Calculated properties

- beta-boron trioxide (space group Cmc2₁, no. 36): HSE06 enthalpy of formation -2.47 eV atom⁻¹ [experimental value: B2O3 (hexagonal, P3121): formation enthalpy = -1272.8 kJ/mol (298 K)]
- Ca₅SrTe₆ (space group C2/m, no. 12): PBEsol enthalpy of formation -1.66 eV atom⁻¹
- FePt2Co6 (space group C2/m): HSE06 calculated energy band gap 0.00 eV
- CrVTi₃N₅ (space group R3m, no. 160): PET-OMat-S (machine-learned potential) lowest optical phonon frequency at Γ (imaginary shown as negative) 113.7 cm-1
- Ga₃Zr₂ (space group Cmcm, no. 63): PBEsol enthalpy of formation -0.59 eV atom⁻¹
- tungsten(VI) oxide (WO₃) (space group Pm3̄m, no. 221): MS0 calculated energy band gap 0.78 eV [experimental value: WO3 (P21/c): band gap = 2.7 eV (n-type)]
- CdCo (space group P6/mmm, no. 191), spins up-up-down: PBEsol+SOC (remark: doubtful) electronic DOS in a window of about ±0.2 eV centered on the Fermi energy 1.534 states/eV per atom
- GaPtMo (space group Cmmm, no. 65), -1% uniaxial strain along [100]: r²SCAN mean atomic volume 15.2 A^3/atom
- NiLaO₂ (space group R3̄m, no. 166), on the lattice of GdNiO2: MGGAC Fermi-surface average of v_F 0.777 10⁵ m/s, largest local spin magnetic moment μ_spin 0.894 μ_B
- HfPdCoGa (space group F-43m): HSE06 electronic DOS in a window of about ±0.2 eV centered on the Fermi energy 0.185 states/eV per atom, spin polarization P close to the Fermi level 51.97 %, shear modulus (VRH average) 62.64 GPa, aggregate Young's modulus Y (VRH) 165.7 GPa, C11 200.1 GPa, C12 133.6 GPa
- nickel selenite (NiSeO₃) (space group Pnma, no. 62), -4.5% biaxial strain in the (001) plane: r2SCAN+rVV10 (remark: not the ground state; doubtful) m_e* 2.37 m0
- C₄H₈N₂S₂ (space group C2/c, no. 15), at 6 GPa: HISS calculated energy band gap 5.12 eV
- Co₃CuRu₃ (space group R3m, no. 160): r²SCAN magnetic moment 1.09 μB per atom
- In₂SSe₂ (space group R3m, no. 160): r2SCAN+D3(BJ) enthalpy of formation -0.71 eV atom⁻¹
- FeCr₃ (space group Cmcm, no. 63), -2.4% biaxial strain in the (001) plane: PBEsol (remark: doubtful: the cells may be in different spin or electronic states, so their differences needn't come from the stated change) electronic DOS in a window of about ±0.2 eV centered on the Fermi energy 1.174 states/eV per atom
- Ir₆CrHf (space group P4/mmm, no. 123): PBEsol (remark: doubtful) E_MCA (positive: easy axis, negative: easy plane) -0.155 meV atom⁻¹, MCA energy density (+ easy axis, − easy plane) -1.740 MJ/m³
- Sc₂Se₂Te (space group Immm, no. 71), +1% biaxial strain in the (001) plane, other dimensions held: mBJ m_e* 0.85 m0
- trimanganese silicide (Mn₃Si) (space group Pm3̄n, no. 223), at 8 GPa: HISS magnetic moment 3.02 μB per atom
- Rb2InBiBr6 (space group Fm-3m), on the lattice of Rb2InBiI6: WC calculated E_g^dir 1.482 eV
- Hg₂Mg₂SSe₃ (space group R3m, no. 160): PBEsol mean atomic volume 26.6 A^3/atom
- COSe (space group R3m, no. 160), at 4 GPa: TASK harmonic average of the effective mass of holes over crystal directions 1.728 m0
- Ga₃InPSb₃ (space group Amm2, no. 38): PBEsol Debye characteristic temperature from elastic data 256.8 K
- V6SnPb (space group Pm-3): HISS (remark: without LO-TO splitting) highest phonon wavenumber at q = 0 (without LO–TO splitting) 290 cm-1
- BiEuLi (space group P6₃/mmc, no. 194), on the lattice of LiBaBi: PBEsol mean nearest-neighbour distance 3.130 angstrom, average nearest-neighbor distance at the 12-coordinate Eu site 3.647 angstrom
- GaInPd₂ScLa (space group P2/m, no. 10): PBEsol enthalpy of formation -0.78 eV atom⁻¹
- CIn₄Cl₆O (space group R3m, no. 160): DD-PBE0 calculated energy band gap 3.53 eV
- Rh₂LaO₆ (space group P3̄1m, no. 162), -1.2% biaxial strain in the (10-10) plane: r²SCAN c-axis lattice parameter 5.076 angstrom, density ρ 6.168 g/cc, mean nearest-neighbour distance 2.010 angstrom, minimum first-shell coordination distance d_min of La 2.407 angstrom, longest La bond length in the first coordination shell 2.424 angstrom, strain perpendicular to the (101̄0) plane 1.318 %
- Ti2MnPt2CoAl2 (space group C2): PBEsol (remark: not the ground state) magnetic moment 0.17 μB per atom
- Ti₃NP (space group I4/mcm, no. 140): r²SCAN enthalpy of formation -1.27 eV atom⁻¹
- C₄H₄N₈O₂ (space group P2₁/c, no. 14), at 6 GPa: r2SCAN+D3(BJ) (remark: without LO-TO splitting) highest phonon wavenumber at q = 0 (without LO–TO splitting) 3346 cm-1
- HfSc₅N₅ (space group C2/m, no. 12), at 9 GPa: HSE06 calculated energy band gap 0.00 eV
- Ca4Hf3RuO12 (space group P4/mmm): BEEF-vdW calculated energy band gap 0.00 eV